Computed values

Q: What does r²SCAN+rVV10 give for gallium aluminum telluride (GaAlTe5) in No. 82?
A: The density is 5.51 g/cm³, the decomposition energy ΔEd (compound minus competing phases) is 1 meV per atom and the cohesive energy is 3.09 eV per atom.

Task: estimate the r²SCAN+rVV10 result for rhenium gallium germanide (ReGaGe) in No. 107.
Answer: density 12.73 g/cm³ and cohesive energy 5.10 eV per atom

Q: What does r²SCAN+D4 give for CdCN2 in P63/mmc?
A: The density is 4.85 g/cm³ and the decomposition energy ΔEd (compound minus competing phases) is 6 meV per atom.

Task: estimate the DFT-r2SCAN result for calcium iridium oxide (Ca2IrO4) in No. 189.
Answer: density 6.65 g/cm³, decomposition energy ΔEd (compound minus competing phases) 44 meV per atom, cohesive energy 5.48 eV per atom and N(EF) 0.18 per eV per atom